Computed values

When interstitial H (charge -1; 0.1 Å into the amorphous Al2O3 from the interface; nearest its centre are H at 0.0 Å, Zr at 2.0 Å and Zr at 2.0 Å) in a stack of amorphous Al2O3 with an amorphous ZrO2 overlayer is calculated with PBEsol on HSE06 geometries (remark: atoms' shifts narrowly missed their lab check; one small model of the interface), the initial-state ΔBE(Zr 3d) due to the defect (single atom, lower ΔBE of 2 site types 2.0 Å from defect center) is -0.36 eV, the defect-induced chemical shift of the zirconium 3d binding energy (initial state, one atom, higher-valued of 2 environments at 2.0 Å from the defect centre) is -0.27 eV, the initial-state O 1s binding energy shift due to the defect, for a single atom 2.2 Å from the defect centre is -0.65 eV, the initial-state ΔBE(O 1s) due to the defect (single atom, lower ΔBE of 2 site types 2.3 Å from defect center) is -0.26 eV, the defect-induced chemical shift of the oxygen 1s binding energy (initial state, one atom, higher-valued of 2 environments at 2.3 Å from the defect centre) is -0.14 eV and the initial-state O 1s binding energy shift due to the defect, for a single atom 2.4 Å from the defect centre is -0.10 eV.